| Formula | Case | Functional | Result |
|---|---|---|---|
| Pca2₁ ZrO₂ with 6.25% Sr on cation sites, compensated by vacancies on 3.12% of O sites | (001) film, biaxial strain ε = -2%, one quasi-random cation arrangement in a Zr₃₀Sr₂O₆₂ cell | r2SCAN+rVV10 | mean Bader charge of Sr 1.59 e; mean Bader charge of Zr 2.67 e; mean Bader charge of O -1.35 e |
| Pca2₁ HfO₂ with 3.12% Sr on cation sites, compensated by vacancies on 1.56% of O sites | (111) film, biaxial strain ε = +3%, one quasi-random cation arrangement in a Hf₃₁SrO₆₃ cell | r2SCAN+rVV10 | mean Bader charge of Sr 1.59 e; mean Bader charge of Hf 2.73 e; mean Bader charge of O -1.37 e |
| Pca2₁ ZrO₂ with 3.12% Sr on cation sites, compensated by vacancies on 1.56% of O sites | (111) film, biaxial strain ε = +2%, one quasi-random cation arrangement in a Zr₃₁SrO₆₃ cell | r2SCAN+rVV10 | mean Bader charge of Sr 1.59 e; mean Bader charge of Zr 2.69 e; mean Bader charge of O -1.35 e |
| polar orthorhombic (Pca21) Hf0.5Zr0.5O2 with Sr on 3.12% of the cation sites and compensating vacancies on 1.56% of the O sites | (111) film at -1% biaxial strain, one quasi-random Zr16Hf15SrO63 cell | r2SCAN+rVV10 | mean Bader charge of Sr 1.59 e; mean Bader charge of Hf 2.72 e; mean Bader charge of Zr 2.68 e; mean Bader charge of O -1.36 e |
| antipolar orthorhombic (Pbca) ZrO2 with Sr on 6.25% of the cation sites and compensating vacancies on 3.12% of the O sites | stress-free, one quasi-random Zr30Sr2O62 cell | r2SCAN+rVV10 | mean Bader charge of Sr 1.61 e; mean Bader charge of Zr 2.68 e; mean Bader charge of O -1.35 e |